Calculated properties

bismuth telluride (Bi2Te3) (space group R-3m), at 3 GPa by MS-B86bl => computed energy band gap 0.00 eV; vs lab value: Bi2Te3 (R-3m) at ambient pressure: band gap = 0.15 eV (300 K)
Mn3N (space group P6322), +1.6% biaxial strain in the (10-10) plane by HSE06 => computed energy band gap 0.00 eV
MgCdCoAs2O8 (space group P1), biaxially strained by +0.8% in the (001) plane by HSE06 => computed energy band gap 3.28 eV
C7H7BrN2S (space group P-1) by r2SCAN+D3(BJ) => computed energy band gap 3.52 eV
La4As2SbBi (space group P2/m), -1.2% uniaxial strain along [100] by r²SCAN => computed energy band gap 0.00 eV
CoPt6Sn (space group P4/mmm) by PBEsol+DMFT => computed energy band gap 0.00 eV
KOsAlH6 (space group P312) by HSE06 => computed energy band gap 3.61 eV
calcium nickel silicide (CaNiSi2) (space group P6_3/mmc), uniaxially strained by +2% along [0001], zero transverse strain by HSE06 => computed energy band gap 0.00 eV
Ga2Al2NP3 (space group P3m1), uniaxial strain ∥ [0001]: -1.5% by HSE06 => computed energy band gap 1.01 eV
palladium germanide (Pd4Ge) (space group P4/nbm), lattice fixed to that of Au4Ge by HSE06 => computed energy band gap 0.00 eV
Hf2Zr2SSe7 (space group P3m1), biaxially strained by +1.5% in the (0001) plane by HSE06 => computed energy band gap 1.14 eV
MoSi2 (space group P4/mmm), on the lattice of FeSi2 by HSE06 => computed energy band gap 0.00 eV